When thermal ALD of molybdenum on Mo(110) with MoOF4 as the precursor and 1,3-cyclohexadiene as the co-reactant (doses: 10 Pa for 2 s then 100 Pa for 10 s, with 5 s purges, chd: 1,3-cyclohexadiene) is calculated with a mean-field microkinetic model on r²SCAN+rVV10//rev-vdW-DF2 (worse than guessing on published processes) (remark: this model missed its lab check; saturation is unsure, as dense layers rebuild the surface; no growth of Mo, with solid MoO2 favoured; that may be false, as this functional puts deposition too far uphill), the net growth per cycle (GPC) of Mo at 100 °C is 0.00 atoms/nm².
We ran a mean-field microkinetic model on RPBE//rev-vdW-DF2 (worse than guessing on published processes) on thermal ALD of MoSi2 on Si-terminated tetragonal MoSi2(112) using MoCl5 and then SiH3CH3 (doses: 10 Pa for 2 s then 100 Pa for 10 s, with 5 s purges) (remark: this model missed its lab check; some by-products' volatility is assumed; saturation is unsure, as dense layers rebuild the surface; no growth of MoSi2, with solid MoCl2 favoured; that may be false, as this functional puts deposition too far uphill) and found that its net growth per cycle (GPC) of Mo at 100 °C is -0.011 atoms/nm² and its net growth per cycle (GPC) of Si at 100 °C is -0.023 atoms/nm².